Ti5Al2C3 (R-3m), +2% strain applied along the [11-20] axis by PET-OMAD-S (machine-learned potential) => strain energy 4.090 meV per atom, uniaxial stress (tension positive) 5.066 GPa
TiNi2In (P4/mmm) by hybrid DFT (HSE06) => lowest Γ-point phonon frequency excluding acoustic modes (imaginary reported as negative) 106.2 cm^-1
Zn4SSe3 (Amm2), -1.5% uniaxial strain along [010], other dimensions held by hybrid DFT (HSE06) => calculated lowest direct bandgap 2.573 eV
Cu6SbVTe8 (P-4m2) by DFT (PBEsol) => enthalpy of formation -0.1 eV/atom